Computed values

When a C atom (in C4H10AlO; bonded to 3 H and Al) of the adsorbed product of the step AlMe2(OiPr) → AlMe(OiPr)* + Me* on pristine Cu(111) (θ = 1.14 nm⁻²) is calculated with r2SCAN ΔSCF on r2SCAN+rVV10 geometries (remark: its lab check passed, but had no case like this; the product may have lower forms; the hole is probably overscreened in this small cell), the C 1s BE (vs. EF, one-point calibration to experiment) is 283.65 eV.
We ran ωB97M-V/SMD//B3LYP-D4 on H₃PO₄-assisted hydrolysis of the Si–H bond of the silicon cluster model Si(SiH₃)(OH)₂-H in aqueous solution (associative attack at 1 molar etchant, with 3 more water molecules included explicitly) (remark: this method missed its lab check) and found that its Gibbs free energy of the reactant complex relative to the separated reactants at 25 °C is 15.9 kJ mol⁻¹, its Gibbs free energy of the intermediate (adduct) relative to the separated reactants at 25 °C is 86.0 kJ mol⁻¹, its ΔG_TS2 (Si-H breaking + H transfer, T = 25 °C, relative to the free reactants) is 94.5 kJ mol⁻¹ and its Gibbs free energy of the product complex relative to the separated reactants at 25 °C is -68.6 kJ mol⁻¹.
We ran HSE06 on a Cl–Fe defect pair (ClO–FeGa) in monoclinic gallium oxide (charge +1, spin 5/2, on the O site with 3 Ga at a mean 1.91 Å and the Ga site with 6 O at a mean 2.00 Å, about C1 symmetry, nucleus: O with 3 Ga at 1.88 to 2.09 Å and 1 Fe at 2.06 Å, 2.06 Å from the atom with the most spin) and found that its integrated p spin density inside the atomic PAW sphere is 0.073 electrons.
When the decomposition of SiH₃Cl* into SiH₂Cl* and H* over Si-terminated C54 TiSi₂(111) with C₆H₆ preadsorbed at 1.7 × 10¹⁴ cm⁻² (slab cell with a surface area of 1.82 nm²) is calculated with rev-vdW-DF2 (remark: not checked against measurements; a pose with a barely broken bond is lower; an adsorbed state may be short-lived), the reaction energy for separately adsorbed reactants and products is -0.50 eV.
We ran r2SCAN+rVV10 on the reaction O-H* + SiCl4 → O-SiCl3* + HCl (first ligand exchange) on hydroxylated m-HfO₂(-111) slab carrying 2.3 terminal OH, 2.3 bridging OH and 2.3 H₂O per square nanometre (A_cell = 1.31 nm²) (remark: includes a rearrangement of the surface; other bonds change too; that state lies past the path's highest saddle) and found that its zero-point energy correction to the adsorption energy before reaction is 0.05 eV.
We ran r2SCAN molecular dynamics on the recoil ejection of MoF2 from the surface of pristine Mo(110) after an uptake of 4.8 F atoms nm⁻² (kick along the outward normal to the group MoF2 as a whole with ligands that it shared with its neighbours, which has 10 Mo-Mo and 4 F-Mo bonds to the surface and whose Mo lies 1.37 Å below the highest atom, 0.84 nm² cell at 0 K) (remark: not checked against measurements) and found that its estimated outward kinetic energy of the ejected MoF₂ after a recoil of 10.04 eV is 0.61 eV and its estimated outward kinetic energy of the ejected MoF₂ after a recoil of 15.35 eV is 6.07 eV.
We ran LC-ωPBE-D3(BJ)/SMD//B3LYP-D4 on Si–O bond cleavage in the hafnium silicate cluster model Si(OH)₃–OHf(OH)₃ by F⁻ in aqueous solution (associative attack at 1 molar etchant, with 3 more water molecules included explicitly) (remark: this method missed its lab check; the change with temperature is unreliable; the metal has fewer neighbors than in many solids, so may react far more easily than its film; the metal may hold too few waters; forms with a further bridge, which can be much lower, were left out) and found that its lg(k/s⁻¹) per bond from Eyring theory at 80 °C and c(etchant) = 1 mol/L is 3.9.
We ran rev-vdW-DF2 on the reaction SiH3CH3* → SiH2CH3* + H* on Si-terminated CoSi2(111) precovered with 5.4 CH3 per nm² (1.12 nm² cell) (remark: this method missed its lab check on clean surfaces' barriers; the surface itself rearranges; DFT didn't follow the whole path; it binds differently on the clean surface) and found that its difference in gas-referenced transition-state energy between the covered and clean surfaces (covered − clean) is 0.05 eV.
When the band of the bend of CH bonded to two C and Ru (the 6th highest in wavenumber of 7 such; one mode per cell) at the reacting site after the step Ru(chd)(CO)3 → Ru(chd)(CO)2* + CO (chd = 1,3-cyclohexadiene) on hydroxylated α-Al₂O₃(0001) slab bearing 15.3 bridging OH per square nanometer of surface (1.4 nm² per periodic cell) is calculated with r2SCAN+rVV10 (remark: the product may have lower forms), the fraction of the band's vibrational character from the assigned motion is 44 %.
When a ligand-transfer intermediate in the gas-phase reaction WHCl₄ + BH₃ → WH₂Cl₃ + BH₂Cl (doublet, with both the old and the new bonds, off the path) is calculated with PBE0-D3(BJ)//ωB97X-D3(BJ) (ωB97X-V for some structures) (remark: not checked against measurements; strong spin-orbit coupling is left out), the H_rel (298 K, separated reactants as zero) is -98.9 kJ mol⁻¹.
We ran r2SCAN on Cl on O's site in amorphous Ga-Zn oxide (Ga:Zn = 1:1) (Fermi level at the conduction band minimum, against ½Cl2 and ½O2) (remark: a learned potential made the glass; not checked against measurements; some of its traps are shallow in r2SCAN, and may ionise in a larger cell) and found that its standard deviation of the defect formation energy across sites (q = -1) is 0.41 eV.
We ran HISS on a-InGaZnO (In:Ga:Zn = 1:2:1) with one O atom replaced by F (in place of an O atom that had two Ga neighbors at 1.82 and 1.90 Å and one In neighbor at 2.20 Å) (remark: a learned potential made the glass; not checked against measurements; one site in one model) and found that its Fermi level, counted upwards from the conduction band minimum, at which the ion takes two electrons and parts into a neutral O vacancy and a distant ion (charge +1) is 0.11 eV.
When Cr on Ge's site at the Lomer edge dislocation in Ge [Fd-3m] (Burgers vector 1/2⟨110⟩, line along ⟨110⟩, glide plane (001), core structure: 5/7 ring, one defect per 16.1 Å of line) is calculated with r2SCAN (remark: the crystal between the cell's cores is strongly sheared), the nearest-neighbour distance of Cr in the bulk, charge state 0 is 2.45 angstrom, the Lowdin charge of Cr, bulk defect in charge state 0 is 0.78 e, the m_Hirshfeld(Cr) in the bulk, q = 0 is 3.06 Bohr magnetons and the relaxation volume in the bulk, charge state 0 is 1.4 Å^3.
When the reaction HCl(g) → HCl(surface, split or whole) on H-terminated Si(110) (one H per top Si atom) with 4.8 HCl per nm² adsorbed (1.25 nm² slab cell) is calculated with RPBE//r2SCAN+rVV10 (remark: r2SCAN+rVV10 missed its lab check on metals; a rebuilt layer, which a real surface needn't reach), the average reaction energy from 3.2 per nm² to this coverage is -0.14 eV.
When a Hf–Li defect pair (HfAl–LiAl) in aluminum nitride (AlN) (charge 0, spin 1/2, about C1 symmetry, nucleus: Hf with 5 N at 1.97 to 2.81 Å, part of the defect, 4.45 Å from the atom with the most spin) is calculated with HSE06, the net unpaired spin inside the atomic Voronoi polyhedron is 0.001 electrons and the Nd↑ − Nd↓ in the atom's PAW sphere is 0.001 electrons.
We ran LAK on r2SCAN+rVV10 geometries on γ-InSe:Ge (R3m) with 2% of In replaced by Ge (3.4 × 10^20 cm^-3) (bulk, neutral dopants in a periodic supercell, site with 3 Se and 1 In neighbors above the layer midplane (along z), pristine r2SCAN+rVV10 lattice constants, 3m site symmetry, SOC neglected) (remark: not checked against measurements; another form is close in energy, and other methods may prefer it) and found that its total moment μ_tot per dopant is 1 Bohr magnetons, its Ge local moment is 0.16 Bohr magnetons and its mag. moment on the atoms bonded to Ge is 0.37 Bohr magnetons.
We ran r2SCAN+rVV10 on the reaction OH* + HCOOH → O2CH* + H2O (surface group's replacement) on hydroxylated cubic bixbyite In₂O₃(111) with 3.4 bridging OH groups per nm² (in-plane supercell area 1.78 nm²) (remark: not checked against measurements; a more strongly bound state lies off this path) and found that its ΔE_ads before reaction (negative if bound) is -0.95 eV.
When the reaction O-Ti(NMe2)3* + O → O-Ti(NMe2)2(NMeCH2)* + OH (hydrogen abstraction by a radical; following O-H* + Ti(NMe2)4 → O-Ti(NMe2)3* + HNMe2; the grafted Ti is bonded to one O of the surface) on hydroxylated anatase TiO₂(001), OH_t density = 4.7 nm⁻² (t = terminal) (in-plane supercell area 1.28 nm²) is calculated with r2SCAN+rVV10 (remark: not checked against measurements; its electronic state is in doubt; the starting surface has a lower form), the net reaction energy including product desorption, from separated reactants to separated products is -1.50 eV.
We ran r2SCAN on a metal with a share of the trapped electrons at an O vacancy holding one H (charge -1; with two electrons trapped on metals) in amorphous In-Ga-Zn-O (In:Ga:Zn = 3:2:1) (remark: such values missed their lab check; a learned potential made the glass; most sites may ionize in a larger cell; some sites include a lasting rearrangement of the glass; most sites are probably less stable than at charge +1) and found that its absolute ⁷¹Ga C_Q (mean of 18 sites where that metal is Ga) is 23.2 MHz, its lowest gallium-71 quadrupolar coupling magnitude C_Q across 18 sites where the atom is gallium is 5.9 MHz, its maximum absolute ⁷¹Ga quadrupolar coupling constant C_Q among 18 sites where that atom is Ga is 48.3 MHz, its 1σ spread in the absolute ⁷¹Ga quadrupole coupling constant C_Q across 18 sites where the atom is Ga is 11.7 MHz, its average magnitude of ⁷¹Ga C_Q in GaO_3 environments (13 sites) is 24.3 MHz and its average magnitude of ⁷¹Ga C_Q in GaO_4 environments (3 sites) is 11.2 MHz.
We ran CCSD(T)//ωB97X-D3(BJ) on the gas-phase dissociative ionization e⁻ + SnCl3(NHMe) → SnCl2(NHMe) + Cl⁺ + 2 e⁻ (remark: not checked against measurements) and found that its thermodynamic threshold energy at 0 K is 16.48 eV.
When a Mg-on-Ti substitution (MgTi) in antiferrodistortive strontium titanate (total spin moment of 0 μB in the 0 charge state and 1 μB in the -1 charge state, with a metastable structure in the -1 charge state) is calculated with DD-r2SCAN (remark: one charge is never the lowest (negative U); depends on the cell's size; may include a distortion of the host itself), the mass-weighted atomic displacement between the relaxed 0 and -1 charge states is 6.46 amu^½ Å and the largest atomic displacement between the 0 and -1 charge states is 1.14 angstrom.
When an O atom (bonded to 2 In and 3 Zn; 2.66 Å from the defect) at an O vacancy holding two H (charge +2; as one H on metal and a hydroxyl; the missing O was bonded to 2 In and 2 Zn; nearest metals Zn at 1.8 Å, In at 2.4 Å, In at 2.4 Å, Zn at 2.8 Å and Zn at 3.6 Å) in In-Zn-O in the amorphous phase (In:Zn at. ratio 1:5) is calculated with r2SCAN (remark: such values missed their lab check; a learned potential made the glass), the C_Q (e²qQ/h) of ¹⁷O is 1.17 MHz and the EFG asymmetry parameter η is 0.83.
When the reaction cyclo[CH2CH2CHCHCH]* → CpH* + H* on Al-terminated NiAl(100) is calculated with harmonic transition-state theory on rev-vdW-DF2 (remark: this method missed its lab check on barriers; the barrier may be too low, as DFT didn't follow the whole path), the lg(k_fwd/s⁻¹) at 200 °C is 5.4, the lg(k_fwd/s⁻¹) at 300 °C is 6.8, the lg(k_fwd/s⁻¹) at 400 °C is 7.8 and the log10 of the reverse rate constant in s⁻¹ at 300 °C, per site at unit coverages is 2.2.
When the reaction GaCl3(g) → GaCl2* + Cl* (dissociative adsorption; GaCl2 goes to the In atom and Cl to the N atom) at two top atoms that face each other across a trough (bare In and bare N) on clean InN (10-10) facet (in-plane supercell area 1.61 nm²) is calculated with r2SCAN+rVV10 (remark: a carrier lies partly on the slab's underside), the transition-state interatomic distance of the Ga–In bond made in the reaction is 3.30 angstrom, the transition-state interatomic distance of the Cl–N bond made in the reaction is 1.93 angstrom, the R(Ga-Cl) in the transition-state geometry, bond broken is 4.86 angstrom and the lower bound on the TS imaginary frequency is 306 1/cm.
We ran transition-state theory with Eckart tunneling on ωB97M-V//ωB97X-D3(BJ) on the gas-phase abstraction reaction of H atoms with Ti(CH₃)Cl₃ to give Ti(CH₂)Cl₃ and H₂ (remark: not checked against measurements) and found that its base-10 logarithm of the high-pressure-limit probability of reaction per collision at 100 °C is -6.0, its base-10 logarithm of the high-pressure-limit probability of reaction per collision at 200 °C is -5.2, its base-10 logarithm of the high-pressure-limit probability of reaction per collision at 300 °C is -4.7 and its base-10 logarithm of the high-pressure-limit probability of reaction per collision at 400 °C is -4.3.
We ran r2SCAN on a free-standing 0.46 nm diameter [0001] nanowire of ditantalum nitride (Ta₂N) [P-3m1] (6 atoms per unit cell, composition Ta₄N₂) (remark: magnetic here, unlike the bulk, perhaps spuriously) and found that its average change in bond distances from the unrelaxed bulk cut to the optimized geometry is -7.1 % and its maximum wire width measured from nucleus to nucleus is 3.1 angstrom.
When oxygen vacancy near the a-La₂O₃/a-HfO₂ interface (at a depth of 5.8 Å in amorphous La₂O₃ from interface 2, 4-fold coordinated by La) is calculated with HSE06 (remark: one site in one model), the spin-only total magnetic moment of the supercell, charge state +2 is 0.00 Bohr magnetons and the d(La–La), shortest across the vacancy in the +2 charge state is 3.97 angstrom.
We ran PBEsol on HSE06 geometries on an As–Fe defect pair (AsN–FeGa) in gallium nitride (GaN) (charge 0, spin 5/2, about C3v symmetry, nucleus: Ga with 4 N at 1.93 to 1.97 Å, 2.89 Å from the atom with the most spin, mean of 3 alike) (remark: the isotropic part lacks core polarization) and found that its ⁶⁹Ga isotropic hyperfine coupling is 7.91 MHz and its dipolar hyperfine coupling T(⁶⁹Ga) (A∥ = A_iso + 2T) is 0.95 MHz.
We ran HSE06 on interstitial O near the monoclinic HfO₂(001)/amorphous SiO₂ interface (in a-SiO₂, 5.2 Å from interface 2, nearest neighbours 1 O + 2 Si (q = +1) and 2 Si (q = -2)) (remark: one site in one model; one charge is only metastable; this method missed its lab check; includes rebonding) and found that its optical level for charge +1 to 0, above the valence-band maximum of monoclinic HfO₂ is 3.51 eV, its E_relax after vertical transition (+1 → 0) is 3.73 eV and its ΔQ between the relaxed geometries of charge states +1 and 0 is 11.6 amu^½ Å.
When gaseous Sn(GeH2Cl)Cl is calculated with ωB97X-D3(BJ), the dipole moment μ is 3.18 D.
We ran rev-vdW-DF2 on an ordered monolayer of the amine C8H19N (R-NH2 → RNH2*, R = octyl) on clean RuAl(110) surface (grafting density 5.32 molecules/nm², 2 per simulation cell) (remark: r2SCAN+rVV10's magnetism here may be an artefact) and found that its gauche defect count of the molecular tails is 0 per cell, its average number of bonds anchoring the adsorbate to the surface is 1 per molecule and its mean bond length between adsorbate N and surface Ru is 2.27 angstrom.
We ran r2SCAN+rVV10 on an antiparallel bilayer of WGe2N4 in AbBcBbA CbBaBbC stacking (registry given bottom first, anions in caps) (remark: not checked against measurements) and found that its valence band edge Ev relative to the upper vacuum level (at fractional position 0.06 along the line from Γ to K) is -5.280 eV, its VBM weight on layer 1 from the bottom is 50 %, its VBM weight on layer 2 from the bottom is 50 %, its EC(K) − E_vac,top is -3.948 eV, its layer-projected weight of the conduction band minimum (CBM) on layer 1 from the bottom is 50 % and its layer-projected weight of the conduction band minimum (CBM) on layer 2 from the bottom is 50 %.